First-principles data

Crystal & Symmetry & Case & Theory & Result \\
\hline
Ba3Ru2O7 & I4/mmm & neutral Ru vacancy, 24-atom cell, from the pure elements & DFT (r2SCAN) & formation energy 3.42 eV \\
GeSb2Se4 & R3m & - & DFT (LDA) & volume per atom 24.3 Å³/atom \\
Ca2Ir4Ga3Sn & P-4m2 & neutral Sn-on-Ir antisite (site 2 of 3), 30-atom cell, from the pure elements & DFT-PBEsol & formation energy 0.87 eV \\
(100)-oriented Ta$_2$Nb$_4$CN$_5$ surface & C2/m, no. 12 & 16.9 Å slab & MS-B86bl & density of states N(E) averaged over approximately E$_F$ ± 0.2 eV 0.325 states/eV per atom \\